We ran LAK on LuRuGe (space group Pnma) (r2SCAN structure, axes b < a < c) and found that its areal ballistic conductance for transport normal to the (111) plane is 0.561 ×10¹⁵ S/m².

We ran B3LYP-D4/C-PCM on the third transition state in the aqueous cleavage of the Si-O bond of Si(OSiH3)2F-OSiH3 (a cluster model of SiO2) by two HF (3 further explicit waters, etchant at 1 mol/L, its parts already together, associative path; at this point: Si-O breaks) and found that its distance between the central Si and the leaving O is 2.181 angstrom and its unsigned wavenumber of the imaginary mode is 101 cm^-1.

When S_i migration in Rh (space group Fm-3m) is calculated with PBEsol on rescaled r²SCAN geometries (remark: not checked against measurements; the small cell strains the saddle, raising its energy), the Em (3D diffusion, without ZPE) is 1.99 eV and the 3D diffusion barrier with r2SCAN zero-point correction is 1.97 eV.

We ran r²SCAN on HSE06 geometries on antisite N on the Ga sublattice in GaN (charge -1, spin 1/2, about Cs symmetry, nucleus: N with 3 Ga at 1.85 to 1.86 Å, 2.65 Å from the atom with the most spin) (remark: in a test radical the isotropic part was over 25% off the all-electron value) and found that its ¹⁴N isotropic hyperfine coupling constant is 15.8 MHz and its nitrogen-14 anisotropic hyperfine parameter (A∥ − a)/2 is 3.32 MHz.

We ran scalar-relativistic LDA on a free pair of neutral argon and cesium atoms (lowest electronic state found, classical scattering by the repulsive part of the potential, by centre-of-mass energy) (remark: not checked against measurements) and found that its diffusion cross-section Q⁽¹⁾ at E = 100 eV is 5.18 Å², its diffusion cross-section Q⁽¹⁾ at E = 300 eV is 2.98 Å², its diffusion cross-section Q⁽¹⁾ at E = 1000 eV is 1.44 Å² and its diffusion cross-section Q⁽¹⁾ at E = 3000 eV is 0.698 Å².

We ran RPBE//rev-vdW-DF2 on RuH(PF3) on Ru(0001) (remark: the same calculation in rev-vdW-DF2 missed its lab check; a bond is so stretched that an adsorbate may be little more than its pieces; a ligand is bound by another atom than usual) and found that its ΔE_form (ref. Ru(s), HF(g), PH3(g), H2(g)) is -1.18 eV.

When an O atom (neighbours Ga at 1.83 Å (which has 4 O), Ga at 1.86 Å (3 O), Zn at 1.97 Å (4 O); 3.02 Å from the defect) at an O vacancy (charge 0; the missing O was bonded to 1 In, 1 Ga and 1 Zn; nearest metals Zn at 1.3 Å, Ga at 2.0 Å, In at 2.4 Å, Ga at 3.2 Å and Ga at 3.5 Å) in InGaZnO4 quenched into the amorphous state at 270 K ps⁻¹ is calculated with r²SCAN ΔSCF (remark: not checked against measurements; a learned potential made the glass), the O 1s core-level binding energy shift relative to the O average in the defect-free film is 0.44 eV.

When interstitial Zr in diamond cubic Si (space group Fd-3m) (charge +1, spin 3/2, about Td symmetry, nucleus: Zr with 10 Si at 2.52 to 2.81 Å, part of the defect and with the most spin) is calculated with DD-PBE0 on HSE06 geometries (remark: hardly checked against measurements for such a metal; much of the isotropic part may be the PAW potential's error; the isotropic part is numerically unsure by about 3 MHz; the orbital term is left out, and may be large; the isotropic part lacks core polarization), the ⁹¹Zr isotropic hyperfine coupling constant is 23.9 MHz.

We ran PBE0-D3(BJ) on r²SCAN+rVV10 geometries on one CO2 molecule in amorphous SiO2 of low density (at one cell's lowest site, centred 2.85 Å from the nearest atom of the undisturbed glass, closest contact C to O 2.86 Å) (remark: not checked against measurements; the glass is a bond-switching model) and found that its solution energy E_sol (gas-phase reference, negative = bound) is -0.42 eV.

When the reaction Ga(Me2amd)* + 2 F* → Ga vacancy + GaF2(Me2amd)(g) (Me2amd = N,N'-dimethylacetamidinate) at a top Ga atom (originally bonded to 3 F and 2 O) on fluorinated beta-Ga2O3(010), 11.6 F/nm² (1.37 nm² cell) is calculated with ωB97M-V//r²SCAN+rVV10 (remark: not checked against measurements; the surface is metastable, as it has a lower form), the desorption energy of the volatile etch product is 5.62 eV.

When Zr(NEtMe)4 adsorbed on fluorinated α-Al2O3(0001), with 15.3 bridging F per nm² (coverage 0.73 per nm², intact) is calculated with RPBE-D3//r²SCAN+rVV10 (remark: not checked against measurements), the adsorbate binding energy Eb (more negative = stronger binding) is -0.75 eV.

We ran r2SCAN on C on Si's site next to P on Si's site in β-Si3N4 (space group P63/m) (charge +1, Cs symmetry, local vibrational mode: the 4th highest of 5, in a phonon gap) (remark: its lab check passed, but had no case like this) and found that its ν_harm is 811 cm^-1.

When the reaction Si-O + H2 → Si-H + H-O of one molecule with one Si-O bond in porous organosilicate glass (SiCOH) with two methyl groups to three Si (modelled as Si27C18O45H54) (at one 1.62 Å bond picked for a low transition state, with the attacked Si bonded to 3 O and 1 C, and the leaving O to 2 Si at an angle of 136° to the bond) is calculated with r²SCAN+rVV10 (remark: the glass is a bond-switching model), the calculated band gap Eg at Γ of the pristine host (no molecule present) is 6.22 eV, the calculated Eg(Γ) of the cell in the reactant complex is 6.24 eV, the calculated zone-center band gap of the transition-state supercell is 4.92 eV and the calculated Γ-point band gap of the product supercell is 5.75 eV.

We ran optB88-vdW//rev-vdW-DF2 on the reaction acac* + CH3OH* → Hacac* + CH3O* on Pt(111) (Hacac: acetylacetone (enol), acac: acetylacetonate) (remark: not checked against measurements) and found that its reaction energy with each species adsorbed separately is 0.26 eV.

When interstitial Mo in HfO2 (space group Pca21) is calculated with r2SCAN (remark: the spin is unsure; a lower state may be missing), the no. of unpaired electrons for defect charge +6 is 0.0, the no. of unpaired electrons for defect charge +5 is 1, the no. of unpaired electrons for defect charge +4 is 2, the no. of unpaired electrons for defect charge +3 is 3, the no. of unpaired electrons for defect charge +2 is 0.0 and the no. of unpaired electrons for defect charge +1 is 1.

We ran HSE06 (relaxed in HSE06) on O vacancy in amorphous Ga–Zn–O with a cation ratio Ga:Zn of 1:1 (162-atom sample no. 6, Fermi level at the conduction band minimum, against ½O2) (remark: a learned potential made the glass; not checked against measurements) and found that its minimum formation energy among the sites for charge +2 is 3.47 eV and its minimum formation energy among the sites for charge 0 is 2.77 eV.

When O-vacancy defect near the interface of an amorphous Al2O3 film on amorphous In3GaZn2O8 (4.2 Å into the amorphous Al2O3 from interface 2, at a site bonded to 3 Al) is calculated with HSE06 (remark: one site in one model; one charge is only metastable; not converged with the cell's size; an unsure charge correction; a lower structure may be missing; this method missed its lab check), the +2/+1 trap level above the valence band edge of amorphous In3GaZn2O8 is 4.40 eV, the (+2/+1) charge transition level below the CBM of amorphous In3GaZn2O8 is -2.14 eV, the +2/+1 trap level above the valence band edge of amorphous Al2O3 is 4.70 eV, the (+2/+1) charge transition level below the CBM of amorphous Al2O3 is 0.74 eV, the +2/0 trap level above the valence band edge of amorphous In3GaZn2O8 is 3.83 eV and the (+2/0) charge transition level below the CBM of amorphous In3GaZn2O8 is -1.57 eV.

When Si–O scission (cluster: Si(OSiH3)2(CH3)-OSiH3, model for: low-k SiCOH, etchant: aq. H3PO4 with H3O⁺) (3 further explicit waters, etchant at 1 mol/L, its parts already together, direct path with no adduct) is calculated with ωB97M-V/C-PCM//B3LYP-D4 (remark: this method missed its lab check), the Gibbs free energy of activation ΔG‡ at 25 °C for the greatest climb from the reactants or any previously reached minimum is 78.0 kJ mol⁻¹ and the common logarithm of the transition-state theory (TST) rate per bond per second with 1 molar pre-associated etchant at 25 °C is -0.9.

We ran ωB97M-V//ωB97X-D3(BJ) on gaseous Hf(NMe2)4 (name: tetrakis(dimethylamido)hafnium (TDMAH)) and found that its energy change on structural relaxation of the cation after vertical ionization is -0.69 eV.

We ran harmonic transition-state theory on r²SCAN+rVV10//rev-vdW-DF2 on the reaction RhCl(PF3)2* + AlI3* → Rh(PF3)2* + AlClI3* on Al/Rh-terminated RhAl(110) (remark: the same calculation in rev-vdW-DF2 missed its lab check on barriers; only an estimate, as no saddle converged; further bonds break past the saddle) and found that its log10 of the forward reaction rate per site in s⁻¹ at unit coverages and 200 °C is 8.9, its log10 of the forward reaction rate per site in s⁻¹ at unit coverages and 300 °C is 9.5, its log10 of the forward reaction rate per site in s⁻¹ at unit coverages and 400 °C is 9.9 and its 300 °C reverse rate constant per site at unit coverages, log10(k/s⁻¹) is 5.4.

When L12 ScPd3 is calculated with TASK (remark: not checked against measurements), the areal ballistic conductance for transport normal to the (001) plane is 0.525 ×10¹⁵ S/m², the areal ballistic conductance for transport normal to the (110) plane is 0.562 ×10¹⁵ S/m², the areal ballistic conductance for transport normal to the (111) plane is 0.591 ×10¹⁵ S/m² and the mean ballistic G/A, averaged over all planes is 0.562 ×10¹⁵ S/m².

We ran ωB97M-V/C-PCM//B3LYP-D4 on the aqueous cleavage of the Ge-O bond of Ge(OH)2F-OGe(OH)3 (a cluster model of GeO2) by acid hydrolysis with H3O⁺ (3 further explicit waters, etchant at 1 mol/L, associative path) (remark: this method missed its lab check; probably too high, as the hydronium must stay beside the bond) and found that its ΔG of the reactant complex vs. separated reactants (25 °C) is 42.3 kJ mol⁻¹, its ΔG_TS1 relative to the sum of the isolated reactants (Ge–O bond making, T = 25 °C) is 54.8 kJ mol⁻¹, its Gibbs free energy of the first intermediate (adduct) relative to the separated reactants at 25 °C is 30.6 kJ mol⁻¹, its TS2 free energy referenced to the free reactants (H-transfer step, T = 25 °C) is 50.2 kJ mol⁻¹, its G_rel of intermediate 2 (adduct, 25 °C, reference: reactants at infinite separation) is 44.6 kJ mol⁻¹ and its Gibbs energy of the third reaction intermediate (adduct) minus the summed Gibbs energies of the individual reactants at 25 °C is 36.3 kJ mol⁻¹.

When MgCp2 adsorbed on bare RuAl(110) (coverage 1.00 per nm², intact) is calculated with vdW-DF2 (remark: partly dissociated, with a bond stretched by over 18%; at best metastable, as a reacted form is lower in r2SCAN+rVV10), the closest bonding distance of adsorbate Mg to surface Ru is 2.77 angstrom.

We ran rev-vdW-DF2//r²SCAN+rVV10 on the reaction OH* + Hacac → acac* + H2O (Hacac = acetylacetone (enol)) on hydroxylated monoclinic ZrO2 (-111) surface with a bridging OH density of 4.5 nm⁻² (1.33 nm² cell) (remark: not checked against measurements) and found that its E(adsorbed products) − E(separated reactants) is -1.23 eV, its E(separated products) − E(separated reactants) is -0.24 eV, its reaction energy from the separated reactants to the separated products, with the surface annealed is -0.38 eV and its product desorption energy is 0.98 eV.